Compound & Symmetry & Case & Method & Remark & Result \\
\hline
clean Ru(0001) & - & reaction Ta(NMe2)5 → C10H29N5Ta* + H* (by C-H scission; Ta(NMe2)5 = pentakis(dimethylamido)tantalum) at a full inhibitor layer of aniline (bound by aniline → C6H6N* + ½ H2; 1.9 per nm²), less one molecule per cell,, 10 Pa gas pressure, 1.57 nm² cell & transition-state theory on rev-vdW-DF2//r²SCAN+rVV10 & not checked against measurements; assumes that the H is carried off; with estimated vibrations & log10 of the net rate per site in s⁻¹, ignoring competing reactions (150 °C) 2.6; log10 of the net rate per site in s⁻¹, ignoring competing reactions (250 °C) 0.9; log10 of the net rate per site in s⁻¹, ignoring competing reactions (350 °C) -0.2 \\
Sr$_2$TiO$_4$ member of the Ruddlesden-Popper homologous series & - & (001) thin film commensurately strained to SrRuO$_3$, film space group I4/mmm & r²SCAN+rVV10 & not checked against measurements & strain energy relative to the stress-free cell 12.7 meV per formula unit; mean in-plane stress (positive if tensile) 2.4 GPa; imposed biaxial strain (positive if tensile) 0.87 % \\
Ta3Ru5B2 & P4/mbm & - & r2SCAN meta-GGA & - & lattice constant a 9.395 Å; lattice constant c 2.995 Å \\
alpha-quartz silica & - & $\mathrm{H_{i}}$-$\mathrm{B_{Si}}$ associate, charge -1, spin 1/2, about C1 symmetry, nucleus: B with 4 O at 1.46 to 1.47 Å, part of the defect, 2.69 Å from the atom with the most spin & HSE06 hybrid DFT & this charge is never the stable one & quadrupole coupling eQVzz/h of ¹¹B 0.14 MHz; net spin on the atom (in its Voronoi cell) 0.000 electrons \\
reaction 4 Al3Ti(s) + TiCpCl3(g) → AlCl3(s) + 5 TiC(s) + 11 Al(s) + 5/2 H2(g) & - & - & r²SCAN+rVV10//rev-vdW-DF2 & this method missed its lab check, putting depositions too far uphill & electronic reaction energy -3.48 eV; reaction free energy with each gas at 1 bar (200 °C) -4.70 eV; reaction free energy with each gas at 1 bar (300 °C) -4.83 eV; reaction free energy with each gas at 1 bar (400 °C) -4.95 eV \\
AlN(10$\bar{1}$0) terminated by Al–NH$_2$ and N–H groups (one per surface Al and N, respectively) & - & reaction N-AlMe(OiPr)* + NH2 → N-AlMe(OCMe2)* + NH3 (hydrogen abstraction by a radical; following N-H* + AlMe2(OiPr) → N-AlMe(OiPr)* + CH4; the grafted Al is bonded to one N and one NH2 of the surface), 0.93 nm² supercell & RPBE//r²SCAN+rVV10 & not checked against measurements & reaction energy (from the separated reactants to the separated products) -0.88 eV; reaction energy (from the separated reactants to the adsorbed products, before desorption) -0.87 eV; desorption energy of the gaseous product -0.01 eV \\
rhodium aluminide & Pm$\bar{3}$m & freestanding NW (wire axis ∥ [111], D = 1.33 nm), Al$_{27}$Rh$_{27}$ per period, 54 atoms in total & PBEsol on rescaled r²SCAN geometries & this method missed its lab check on elements' work functions & work function 4.69 eV \\
tetragonal (P42/nmc) Hf$_{0.5}$Zr$_{0.5}$O$_2$ doped with Si on 6.25% of the cation sites, plus uncompensated vacancies on 3.12% of the O sites & - & stress-free, Hf$_{15}$Zr$_{15}$Si$_2$O$_{62}$ SQS supercell, one configuration & r2SCAN meta-GGA & the same calculation in r2SCAN+rVV10 missed its lab check; the tetragonal cell is distorted, and is tetragonal only on average & mean static permittivity (at fixed strain) 32.1; lowest principal static permittivity (at fixed strain) 18.9; middle principal static permittivity (at fixed strain) 34.6; highest principal static permittivity (at fixed strain) 42.8 \\
isolated slab with 8 metal-atom layers built from bulk Fm-3m ZrO$_2$ in the (110) orientation & - & H$_2$O coverage of 2 per 36 Å² on each side & r²SCAN+rVV10 & not checked against measurements; the film left that phase as it relaxed, and what it became depends on the search; sensitive to the arrangement of H; the k-mesh can miss a band edge & ionisation energy (mean of both faces) 6.19 eV; electron affinity (mean of both faces) 1.69 eV; theoretical band gap (counting any surface states) 4.5 eV \\
otherwise H-saturated Si(110) surface & - & band of the Si-Cl stretch of Cl bonded to Si (mixed with the motion of the slab's own bonds; one mode per cell) at the reacting site before the step Cl* + H* → HCl(g) (at two bonded surface atoms (Si-Cl and Si-H)), cell area 1.3 nm² & DFT (PBEsol) & not checked against measurements; rough, from few k-points & infrared intensity (per cell, summed over both in-plane directions) 62 km/mol \\
gas-phase reaction AlH2(NEt2) → AlH3 + EtN=CHMe & - & - & ωB97M(2)//PBE0-D3(BJ) & not checked against measurements & reaction enthalpy at 298 K 167.5 kJ/mol \\
rearranged hydroxylated hexagonal La$_2$O$_3$(0001) surface with OH groups, after substitution of Cl for 2.5 OH per nm² & - & reaction OH(surface) + 1/2 Cl2(g) → Cl(surface) + 1/2 O2(g) + 1/2 H2(g), 1.20 nm² surface cell & r²SCAN+rVV10 & not checked against measurements & mean reaction energy (from zero up to this coverage) 0.41 eV \\
rutile titanium dioxide & P4$_2$/mnm & $\mathrm{Cu_{Ti}}$, charge 0, spin 3/2, about C1 symmetry, nucleus: Ti with 6 O at 1.88 to 2.10 Å, 3.49 Å from the atom with the most spin & HSE06 hybrid DFT & hardly checked against measurements for such a metal; a lower, rearranged state exists & isotropic ⁴⁷Ti hyperfine coupling a -0.62 MHz; axial ⁴⁷Ti hyperfine coupling b (A∥ = a + 2b) -0.15 MHz \\
(111) facet of BaF$_2$ & - & reaction Ba* + F* + SiI4(g) → BaI* + SiFI3(g) at a top Ba atom (originally bonded to 7 F), 1.48 nm² surface cell & RPBE//r²SCAN+rVV10 & not checked against measurements & reaction energy of the ligand's uptake -0.59 eV \\
bare RuAl(110) surface & - & C atom (in C4H4S; bonded to H and C, and to Al and 2 Ru of the surface) of reacted thiophene (rearranged), θ = 1.00 nm⁻² & RPBE ΔSCF on r²SCAN+rVV10 geometries & its lab check passed, but had no case like this; other products may be lower & core-level C 1s binding energy (from the Fermi level, calibrated to one measured line) 283.69 eV \\
sinoite (disilicon dinitride oxide) & - & $\mathrm{V_{Si}}$, overall spin moment 0 μB when the defect charge is -2, 1 μB when it is -3, metastable arrangement when it is -3 & HSE06 hybrid DFT & a lower electronic state was found; such energies were too low in their lab check & vertical photoionization energy (electron release from charge -3) 5.11 eV; vertical emission energy if radiative (hole capture at charge -3) 1.48 eV \\